O interstitial (O_i) near the interface, m-ZrO2(001) on a-SiO2, 2.4 Å into the monoclinic ZrO2 from interface 1, bonded to 1 O at charge +2, bonded to 1 Si + 1 Zr at charge -2 by TASK (remark: one site in one model; a metastable level in HSE06; includes a wider rearrangement of the stack; the defect moves or rebonds away from this site; not converged with the cell's size; its depth differs with its charge; the same calculation in HSE06 missed its lab check) => defect level (+2/+1) measured from the valence band edge of monoclinic ZrO2 4.19 eV